DFT results

bare Ru(0001), bis(acetylacetonato)dicarbonylruthenium adsorbed on a full inhibitor layer of aniline (bound by aniline → C6H6N* + ½ H2; 1.9 per nm²), less one molecule per cell,, 1.57 nm² cell
functional: rev-vdW-DF2//r2SCAN+rVV10
remark: not checked against measurements
molecular adsorption energy (negative if bound): -2.50 eV

NH$_{2}$/NH-terminated amorphous Si$_{3}$N$_{4}$ (4.3 NH$_{2}$/nm², 4.3 NH/nm²), RuO4 adsorbed on a full inhibitor layer of butylamine (bound by BuNH2 → C4H11N*; 1.7 per nm²), less one molecule per cell,, 1.16 nm² cell
functional: r2SCAN+rVV10
remark: not checked against measurements; a better pose may have been missed; one patch of a glass that a learned potential made; the adsorbed precursor is ionized, so this holds only at about one per cell; the slab has a lower form
molecular adsorption energy (negative if bound): -0.96 eV

a-SiO$_{2}$ slab with 4.1 surface OH per nm², MoO2Cl2 adsorbed on a full inhibitor layer of dichlorodimethylsilane (bound by SiMe2Cl2 + H* → SiC2H6Cl* + HCl; 2.8 per nm²), less one molecule per cell,, 1.45 nm² cell
functional: rev-vdW-DF2//r2SCAN+rVV10
remark: not checked against measurements; one patch of a glass that a learned potential made; the slab has a lower form
molecular adsorption energy (negative if bound): -0.51 eV

clean (110) facet of W, MoF6 adsorbed on a full inhibitor layer of pyridine (bound by pyridine → C5H4N* + ½ H2; 4.7 per nm²), less one molecule per cell,, 1.48 nm² cell
functional: rev-vdW-DF2//r2SCAN+rVV10
remark: not checked against measurements; it binds more strongly between the inhibitors; the adsorbed precursor is ionized, so this holds only at about one per cell
molecular adsorption energy (negative if bound): -1.89 eV

bare (100) face of TiN, bis(ethylcyclopentadienyl)ruthenium adsorbed on a full inhibitor layer of thiophene (bound by thiophene → C4H3S* + ½ H2; 3.9 per nm²), less one molecule per cell,, 1.78 nm² cell
functional: r2SCAN+rVV10
remark: not checked against measurements
molecular adsorption energy (negative if bound): -1.20 eV